Computed values

| compound | symmetry | system | functional | result |
|---|---|---|---|---|
| Co1 Cu1 Ni2 | P2/m | under biaxial strain of -3.6% in the (010) plane | LAK | density of states within about 0.2 eV of the Fermi energy 0.726 states/eV per atom; Fermi-surface average of v$_F$ 3.498 10⁵ m/s; near-E$_F$ spin polarization -66.53 %; largest single-site spin moment (m$_{max}$) 1.948 μB |
| Ta2Rh | I4/mcm | - | revTPSS | density of states within about 0.2 eV of the Fermi energy 0.716 states/eV per atom |
| Heusler AuCuZn$_2$ | Fm$\bar{3}$m | - | PBE+D3 | density of states within about 0.2 eV of the Fermi energy 0.240 states/eV per atom; Fermi-surface average of v$_F$ 13.72 10⁵ m/s |
| tetragonal Bi$_2$Pd | - | under biaxial strain of -2.4% in the (001) plane | DFT-LDA | density of states within about 0.2 eV of the Fermi energy 0.401 states/eV per atom; Fermi-surface average of v$_F$ 9.047 10⁵ m/s; elastic strain energy 10.67 meV/atom; mean biaxial stress (tension positive) -2.887 GPa |
| Ge2 Ni1 Pd1 | Pmn2$_1$ | - | LAK | density of states within about 0.2 eV of the Fermi energy 0.290 states/eV per atom |
| C3 Si2 Sn1 | P3m1 | - | r²SCAN+SOC | density of states within about 0.2 eV of the Fermi energy 0.144 states/eV per atom |
| C1 Ge2 Pb1 | R3m | under biaxial strain of +1.6% in the (11$\bar{2}$0) plane | DFT-LDA | density of states within about 0.2 eV of the Fermi energy 0.074 states/eV per atom; elastic strain energy 5.825 meV/atom; mean biaxial stress (tension positive) 2.877 GPa |
| Hf2AlTiC4 | Pmmm | +1% uniaxial strain along [100], other dimensions held | DFT (PBE) | density of states within about 0.2 eV of the Fermi energy 0.334 states/eV per atom |